DFT results

According to ωB97M-V without VV10//ωB97X-D3(BJ), gaseous MoBr(CO)2 (name: bromodicarbonylmolybdenum) (remark: not checked against measurements; a ground state's spin is unsure) has a mean static electronic polarizability volume α′ of 14.8 Å^3. At the ωB97M-V without VV10//ωB97X-D3(BJ) level, gaseous HfCl4 (name: hafnium tetrachloride) (remark: not checked against measurements) shows a mean static electronic polarizability volume α′ of 13.9 Å^3. At the ωB97M-V without VV10//ωB97X-D3(BJ) level, gaseous AlF2I (name: difluoroiodoaluminium) (remark: not checked against measurements) shows a mean static electronic polarizability volume α′ of 8.16 Å^3. At the ωB97M-V without VV10//ωB97X-D3(BJ) level, gaseous MoO2I2 (name: diiododioxomolybdenum) (remark: not checked against measurements) shows a mean static electronic polarizability volume α′ of 17.2 Å^3.